Task: estimate the HISS result for oxygen vacancy near the a-HfO2/a-InGaZn4O7 interface (1.8 Å into the amorphous HfO2 from interface 2, at a site bonded to 3 Hf) (remark: one site in one model; shallow levels aren't counted; the defect moves or rebonds away from this site; a lower structure may be missing).
Answer: equilibrium charge state over the entire bandgap of amorphous InGaZn4O7 2 e

Q: What does DFT (r2SCAN) give for oxygen vacancy near the a-Al2O3/a-InGaZn4O7 interface (5.2 Å into the amorphous Al2O3 from interface 1) (remark: one site in one model; shallow levels aren't counted; a nearby site is lower; a lower state of another sort isn't counted; includes a wider rearrangement of the stack; a lower structure may be missing)?
A: The equilibrium charge state over the entire bandgap of amorphous InGaZn4O7 is 2 e.